We ran r2SCAN on Ta4Cr7Mo [P2/m, no. 10] (dopants far apart) and found that its minimum Mo–Mo separation is 4.910 Å.
We ran r2SCAN on Ta7MoSi4 [C2, no. 5] (intermediate defect pair) and found that its minimum Mo–Mo separation is 3.313 Å.